First-principles data

| Formula | Space group | Method | CBM effective mass [mₑ] |
|---|---|---|---|
| Ba$_2$SeBr$_2$ | R$\bar{3}$m | r2SCAN+rVV10 | 0.72 |
| SrLaAlS4 | P21/m | r2SCAN meta-GGA | 0.67 |
| TlCaZrF7 | Cmcm | r2SCAN meta-GGA | 1.30 |
| CrAcPoO$_6$ | P$\bar{3}$1c | r2SCAN meta-GGA | 2.20 |
| MnCaNaBr$_5$ | C2/c | r2SCAN+U+rVV10 | 0.43 |
| InNdCaBr$_6$ | P$\bar{3}$1c | r2SCAN+rVV10 | 1.60 |
| In$_4$BaTe$_7$ | Pmn2$_1$ | r2SCAN+rVV10 | 0.38 |
| Fr3Ag2F9 | P-3m1 | r2SCAN meta-GGA | 4.50 |